DFT results

Calculations on Ag3Ba2Ge4Li [P-4m2] with r²SCAN yield a mean atomic volume of 23.0 Å³ per atom. Calculations on Ir2LaTa2 [I4/mmm] with GAM yield a density of states within about 0.4 eV of the Fermi energy of 0.703 states/eV per atom.